Computed values

MgZn2O3 (magnesium zinc oxide) (space group I-4m2) (ε_biax = -2% in the (001) plane) was studied in PBEsol+U, where its ΔE vs. the undeformed cell equals 3.478 meV atom⁻¹ and its average in-plane stress (tensile positive) equals -2.393 GPa.

the Ta-Cr compound Ta4Cr3 (space group P6/mmm) (under uniaxial strain of +2.4% in the [0001] direction) was studied in PET-OMat-S (machine-learned potential), where its ΔE vs. the undeformed cell equals 7.894 meV atom⁻¹ and its uniaxial stress σ (positive in tension) equals 6.408 GPa.

Within PET-OMat-S (machine-learned potential), ordered Sn0.5Ge0.25Si0.25 (space group C2) (under uniaxial strain of +2.4% in the [100] direction) is found to have a ΔE vs. the undeformed cell of 3.915 meV atom⁻¹ and a uniaxial stress σ (positive in tension) of 1.794 GPa.

RbLiGa2S4 (space group I-4) (+2% biaxial strain in the (100) plane) was studied in DFT-PBEsol, where its ΔE vs. the undeformed cell equals 2.951 meV atom⁻¹ and its average in-plane stress (tensile positive) equals 0.994 GPa.